DFT results

In2Sc3GaN6 (Pm) was studied in LDA, where its harmonic mean of the directional hole effective masses equals 0.490 mₑ.
Within PBEsol, CsRbLa2O4 (P-6m2) (-2% uniaxial strain along [1-100]) is found to have a harmonic mean of the directional hole effective masses of 1.518 mₑ, a median photon energy of the optical transitions of 8.320 eV, an E(ε) − E(0) of 3.228 meV per atom and a stress along the uniaxial loading direction (positive for tension) of -2.574 GPa.
HfNF (R-3m) was studied in r2SCAN, where its harmonic mean of the directional hole effective masses equals 1.370 mₑ, its shear modulus (VRH average) equals 69.43 GPa, its Young's modulus (Voigt–Reuss–Hill average) equals 186.7 GPa, its elastic stiffness c11 equals 335.8 GPa and its elastic stiffness c12 equals 165.0 GPa.
orthorhombic tridymite (SiO$_2$) (C222$_1$) was studied in PBEsol (remark: doubtful), where its harmonic mean of the directional hole effective masses equals 2.374 mₑ.
Within MS-PBEl, hexagonal SnZnSSe (P6$_3$mc) (biaxially strained by +0.5% in the (0001) plane) is found to have a harmonic mean of the directional hole effective masses of 0.628 mₑ.
tetragonal BeMgO$_2$ (beryllium magnesium oxide) (I$\bar{4}$2d) was studied in r2SCAN, where its harmonic mean of the directional hole effective masses equals 1.124 mₑ, its shear modulus (VRH average) equals 75.67 GPa, its Young's modulus (Voigt–Reuss–Hill average) equals 196.8 GPa, its elastic stiffness c11 equals 265.0 GPa and its elastic stiffness c12 equals 123.5 GPa.
Within N12, LiCa2AgCl6 (R3) (at 1 GPa) (remark: doubtful) is found to have a harmonic mean of the directional hole effective masses of 3.558 mₑ.
hexagonal Al$_4$SiC$_4$ (P6$_3$mc) (external pressure of 3 GPa) was studied in PBEsol, where its harmonic mean of the directional hole effective masses equals 1.087 mₑ.
orthorhombic TlPbI$_3$ (thallium lead iodide) (Cmcm) was studied in PBEsol (remark: doubtful), where its harmonic mean of the directional hole effective masses equals 0.636 mₑ.
orthorhombic BaP$_2$O$_4$H$_4$ (Ccce) (uniaxial strain ε = -1% along [001]) was studied in r2SCAN+D3(BJ), where its harmonic mean of the directional hole effective masses equals 1.513 mₑ.
tetragonal BaCaMnO$_4$ (barium calcium manganese oxide) (I4mm) was studied in r2SCAN (remark: doubtful), where its harmonic mean of the directional hole effective masses equals 1.360 mₑ.
tetragonal Cd$_4$SSe$_2$Te (P$\bar{4}$m2) (uniaxial strain ε = -1% along [001]) was studied in PBEsol, where its harmonic mean of the directional hole effective masses equals 0.149 mₑ, its E(ε) − E(0) equals 0.235 meV per atom and its stress along the uniaxial loading direction (positive for tension) equals -0.229 GPa.
Within LDA, monoclinic Al$_3$GaSe$_6$ (aluminum gallium selenide) (Cm) (biaxially strained by +3% in the (001) plane, cell otherwise fixed) is found to have a harmonic mean of the directional hole effective masses of 0.602 mₑ.
tetragonal ZnSnO$_3$ (zinc tin oxide) (P4/mbm) was studied in r2SCAN, where its harmonic mean of the directional hole effective masses equals 1.574 mₑ and its median photon energy of the optical transitions equals 7.640 eV.
GeZrF6 (Cmme) was studied in HLE16 (remark: doubtful), where its harmonic mean of the directional hole effective masses equals 2.164 mₑ.
C3H20N4Te10 (Fmm2) was studied in HSE06+D3 (remark: doubtful), where its harmonic mean of the directional hole effective masses equals 3.571 mₑ.
Within r2SCAN, rhombohedral BaSr$_2$Sc$_4$O$_9$ (barium strontium scandium oxide) (R$\bar{3}$m) is found to have a harmonic mean of the directional hole effective masses of 1.302 mₑ.
BaSc2Se4O12 (P-1) was studied in r2SCAN, where its harmonic mean of the directional hole effective masses equals 1.770 mₑ.
Within HSE06, γ-WO$_3$ (+1.5% [010]/[001] shear strain) is found to have a harmonic mean of the directional hole effective masses of 1.602 mₑ and an E(ε) − E(0) of 2.470 meV per atom.
A sheet of SnS (tin sulfide) was studied in LDA, where its harmonic mean of the directional hole effective masses equals 0.156 mₑ.
Within PBEsol, tetragonal Sr$_2$SnZr$_3$O$_9$ (strontium tin zirconium oxide) (P4/mmm) is found to have a harmonic mean of the directional hole effective masses of 1.624 mₑ.
monoclinic CdPb$_3$SeTe$_3$ (Cm) (biaxially strained by +3% in the (001) plane) was studied in PBEsol (remark: doubtful), where its harmonic mean of the directional hole effective masses equals 0.220 mₑ.
cubic Li$_3$GaN$_2$ (lithium gallium nitride) (Ia$\bar{3}$) (biaxially strained by -3% in the (110) plane) was studied in PBEsol, where its harmonic mean of the directional hole effective masses equals 0.714 mₑ, its E(ε) − E(0) equals 13.72 meV per atom and its mean in-plane stress (negative in compression) equals -8.505 GPa.
Within r2SCAN, CsNbO3 (R3m) (remark: doubtful) is found to have a harmonic mean of the directional hole effective masses of 2.382 mₑ.